Computed values

MgV6O5F19 in No. 1 / r2SCAN+U+rVV10 shifted to the HSE06 gap / refractive index at long wavelengths: 1.82 / electronic permittivity: 3.33 / refractive index at 589 nm: 1.91 / birefringence at long wavelengths: 0.146 / birefringence at 589 nm: 0.201 / onset of direct absorption at 1 per μm: 2.41 eV
Tl2NiMn2O6 in No. 148 / r2SCAN+U+rVV10 shifted to the HSE06 gap / refractive index at long wavelengths: 2.49 / electronic permittivity: 6.18 / refractive index at 589 nm: 2.73 / birefringence at long wavelengths: 0.095 / birefringence at 589 nm: 0.114 / onset of direct absorption at 1 per μm: 2.49 eV
SrMgGe2O6 in No. 15 / r2SCAN shifted to the HSE06 gap / refractive index at long wavelengths: 1.75 / electronic permittivity: 3.05 / refractive index at 589 nm: 1.77 / birefringence at long wavelengths: 0.036 / birefringence at 589 nm: 0.037 / Abbe number: 51
C6H18Cl2N2O4 in No. 1 / r2SCAN+rVV10 shifted to the HSE06 gap / refractive index at long wavelengths: 1.59 / electronic permittivity: 2.53 / refractive index at 589 nm: 1.61 / birefringence at long wavelengths: 0.043 / birefringence at 589 nm: 0.046 / Abbe number: 62
RbReCl4 in Cmcm / r2SCAN+rVV10 shifted to the HSE06 gap / refractive index at long wavelengths: 2.25 / electronic permittivity: 5.08 / refractive index at 589 nm: 1.84 / birefringence at long wavelengths: 0.154 / birefringence at 589 nm: 0.834 / onset of direct absorption at 1 per μm: 1.67 eV
Ba3Cu2O5 in No. 71 / r2SCAN shifted to the HSE06 gap / refractive index at long wavelengths: 2.35 / electronic permittivity: 5.54 / refractive index at 589 nm: 2.72 / birefringence at long wavelengths: 0.814 / birefringence at 589 nm: 1.493 / onset of direct absorption at 1 per μm: 2.78 eV
Sr2Np2O7 in No. 11 / r2SCAN shifted to the HSE06 gap / refractive index at long wavelengths: 2.00 / electronic permittivity: 4.01 / refractive index at 589 nm: 2.06 / birefringence at long wavelengths: 0.120 / birefringence at 589 nm: 0.095 / Abbe number: 17
RbCaUCl6 in P-31c / r2SCAN+U shifted to the HSE06 gap / refractive index at long wavelengths: 1.63 / electronic permittivity: 2.65 / refractive index at 589 nm: 1.66 / birefringence at long wavelengths: 0.023 / birefringence at 589 nm: 0.026 / Abbe number: 25
KGaTi2O6 in C2/c / r2SCAN shifted to the HSE06 gap / refractive index at long wavelengths: 1.84 / electronic permittivity: 3.37 / refractive index at 589 nm: 1.88 / birefringence at long wavelengths: 0.059 / birefringence at 589 nm: 0.064 / Abbe number: 30
CsKMoF6 in No. 163 / r2SCAN+U shifted to the HSE06 gap / refractive index at long wavelengths: 1.45 / electronic permittivity: 2.09 / refractive index at 589 nm: 1.46 / birefringence at long wavelengths: 0.010 / birefringence at 589 nm: 0.010 / onset of direct absorption at 1 per μm: 5.83 eV
LaPoF in P63/mmc / r2SCAN shifted to the HSE06 gap / refractive index at long wavelengths: 2.81 / electronic permittivity: 7.88 / refractive index at 589 nm: 3.18 / birefringence at long wavelengths: 0.207 / birefringence at 589 nm: 0.424 / onset of direct absorption at 1 per μm: 1.38 eV
Sr2AcReO6 in No. 2 / r2SCAN shifted to the HSE06 gap / refractive index at long wavelengths: 2.20 / electronic permittivity: 4.83 / refractive index at 589 nm: 2.03 / birefringence at long wavelengths: 0.164 / birefringence at 589 nm: 0.433 / onset of direct absorption at 1 per μm: 1.48 eV
Tl6UO6 in No. 148 / r2SCAN shifted to the HSE06 gap / refractive index at long wavelengths: 2.47 / electronic permittivity: 6.12 / refractive index at 589 nm: 2.65 / birefringence at long wavelengths: 0.053 / birefringence at 589 nm: 0.078 / onset of direct absorption at 1 per μm: 2.73 eV
InHfSbO6 in No. 163 / r2SCAN shifted to the HSE06 gap / refractive index at long wavelengths: 1.98 / electronic permittivity: 3.90 / refractive index at 589 nm: 2.01 / birefringence at long wavelengths: 0.104 / birefringence at 589 nm: 0.108 / Abbe number: 36
tin(II) chloride phosphate (Sn2(PO4)Cl) in No. 40 / r2SCAN shifted to the HSE06 gap / refractive index at long wavelengths: 2.02 / electronic permittivity: 4.07 / refractive index at 589 nm: 2.09 / birefringence at long wavelengths: 0.099 / birefringence at 589 nm: 0.130 / Abbe number: 18
NaGaTeO5 in No. 15 / r2SCAN shifted to the HSE06 gap / refractive index at long wavelengths: 1.79 / electronic permittivity: 3.21 / refractive index at 589 nm: 1.82 / birefringence at long wavelengths: 0.015 / birefringence at 589 nm: 0.012 / Abbe number: 36